First-principles data

At the HSE06 level, monoclinic Sr3TiV2O9 (C2, no. 5) shows a sizes of the largest moments within atomic spheres (V) of 0.76 μB. At the HSE06 level, NiTaO4 (I41md) shows a sizes of the largest moments within atomic spheres (Ni) of 1.08 μB. According to HSE06, triclinic SrVO3 (P-1, no. 2) has a sizes of the largest moments within atomic spheres (V) of 0.69 μB. At the HSE06 level, monoclinic Na3Li2RuO6 (C2/m, no. 12) shows a sizes of the largest moments within atomic spheres (Ru) of 0.51 μB and a sizes of the largest moments within atomic spheres (O) of 0.13 μB.